DFT results

DFT (PBE) gives neutral V<sub>Ga</sub> (site 2 of 2) in GaBSb<sub>2</sub> (space group No. 156) (periodic cell with 32 atoms) a density of states within about 0.4 eV of the Fermi energy of 0.158 states/eV per atom.
r2SCAN meta-GGA predicts that Ti<sub>3</sub>Ta<sub>2</sub>NbC<sub>6</sub> (space group No. 12) has a density of states within about 0.4 eV of the Fermi energy of 0.296 states/eV per atom.
DFT (PBE) gives S<sub>Se</sub> in Cu<sub>2</sub>TlSe<sub>2</sub> (space group No. 139) (doped with 10% sulfur) a density of states within about 0.4 eV of the Fermi energy of 0.524 states/eV per atom.
WC gives CeMg2Si2-type BaPd<sub>2</sub>As<sub>2</sub> a density of states within about 0.4 eV of the Fermi energy of 0.540 states/eV per atom.